N vacancy with added H and F near the interface of Al2O3 on GaN(0001), 1.5 Å into the GaN from interface 1, the Ga face, (0001), of GaN against Al2O3; r2SCAN meta-GGA (remark: one site in one model; the defect moves or rebonds away from this site; includes a wider rearrangement of the stack; its depth differs with its charge; not checked against measurements); H + F binding energy vs. free atoms, positive when bound, at fixed charge state +2 6.44 eV; binding energy (positive if bound) relative to a free H atom and a free F atom (Fermi level at mid-gap of GaN) 6.27 eV